Calculations on the product complex of the gas-phase ligand exchange RhHCl2 + BH3 → RhH2Cl + BH2Cl (triplet) with ωB97X-D3(BJ) yield a Rh-Cl distance (bond that the reaction breaks) of 2.56 Å, a Rh-Cl Mayer bond order (bond that the reaction breaks) of 0.39, a B-H distance (bond that the reaction breaks) of 1.36 Å, a B-H Mayer bond order (bond that the reaction breaks) of 0.52, a Rh-H distance (bond that the reaction forms) of 1.73 Å and a Rh-H Mayer bond order (bond that the reaction forms) of 0.41.